First-principles data

[r2SCAN, averaged at 300 K] Ag2Se4W [I-42m]: average effective mass of holes = 1.15 m0
[r2SCAN, averaged at 300 K] bismuth sulfide bromide [Pnma]: average effective mass of holes = 1.85 m0
[r2SCAN+rVV10, averaged at 300 K] K2FeGaTe4 [I-42m]: average effective mass of holes = 2.08 m0
[r2SCAN, averaged at 300 K] CuNa2P [Cmcm]: average effective mass of holes = 0.78 m0